Calculated properties

compound & space group & theory & remark & formation energy [eV/atom] & observed \\
\hline
PbGeSi4N8 & Pm, No. 6 & PBE & - & -0.40 & - \\
SnK4S4 & P-43m, No. 215 & rSCAN & doubtful: it includes the strain energy of another functional's geometry & -1.13 & - \\
Ni4GeSi3 & Pm & PBEsol & - & -0.52 & - \\
NbTaLiKO6 & R3, No. 146 & PBE & doubtful: it includes the strain energy of another functional's geometry & -2.57 & - \\
Sn4Cu3Au & P2/m, No. 10 & r2SCAN & doubtful: it includes the strain energy of another functional's geometry & -0.04 & - \\
Sn2Mn3V3 & Pm, No. 6 & revPBE & doubtful: it includes the strain energy of another functional's geometry & 0.05 & - \\
wurtzite AlN & P63mc & PBEsol & - & -1.52 & formation enthalpy -76.1 kcal/mol (298 K, dissociation pressure) \\
NbInS2 & P-6m2 & MACE-MPA-0 (machine-learned potential) & - & -0.89 & - \\